Calculated properties

chalcopyrite BeSiAs2
functional: r²SCAN+rVV10
shear modulus: 64 GPa
Young's modulus: 154 GPa

Ni6ZrSi6 [P6/mmm, #191]
functional: Meep, on r²SCAN
wire-grid extinction ratio at 248 nm: 38.3 dB
wire-grid transmittance at 248 nm: 43 %

Ni4Pt7 [P-1]
functional: DFT (PBEsol)
mean spin polarisation of a current that phonons alone scatter: -1 %
largest spin polarisation along any direction of a current that phonons alone scatter: 16 %
size of the mean spin polarisation of a current that phonons alone scatter: 1 %
phonon-limited resistivity at 300 K along the best direction: 17.57 μΩ cm

MnPtAl [P-62m]
functional: r2SCAN meta-GGA
bulk modulus: 141 GPa

NbTaSe3 [P21/m, #11]
functional: r²SCAN+rVV10
spin polarisation of the current, negative for the minority spin: 0.00 %
root-mean-square Fermi velocity: 3.11 10⁵ m/s
lowest plasma frequency of any direction: 1.45 eV
resistivity times mean free path: 43.0 10⁻¹⁶ Ω m²
resistivity times mean free path, along the best axis: 28.7 10⁻¹⁶ Ω m²
resistivity times mean free path, along the worst axis: 72.3 10⁻¹⁶ Ω m²

AlHg2AgS4 [I-4, #82]
functional: r²SCAN+rVV10
theoretical band gap: 0.84 eV

TaNbMo [Fmm2]
functional: r²SCAN+rVV10
bulk modulus: 215 GPa
measured: TaNbMo (bcc, Im-3m): bulk modulus = 174 GPa (polycrystal, as laser-clad deposit, some gas porosity)

zinc-blende BePo [F-43m]
functional: full matrix elements in PBEsol, on HSE06's bands
hole mobility from full matrix elements: 960 cm²/(V s)